DFT results

compound & case & theory & remark & ⁶³Cu anisotropic hyperfine constant b (A∥ = a + 2b) [MHz] \\
\hline
hafnon (HfSiO4) & copper replacing hafnium, charge -2, spin 1/2, about C2v symmetry, nucleus: Cu with 4 O at 2.06 to 2.11 Å, part of the defect and with the most spin & DD-PBE0 on HSE06 geometries & transition-metal guests' couplings missed their lab check; the orbital term is left out, and may be large & -311 \\
zincite (ZnO) & defect pair of copper replacing zinc and sodium replacing zinc, charge -1, spin 1/2, about Cs symmetry, nucleus: Cu with 4 O at 1.86 to 2.00 Å, part of the defect and with the most spin & DD-PBE0 on HSE06 geometries & transition-metal guests' couplings missed their lab check; the orbital term is left out, and may be large & 247 \\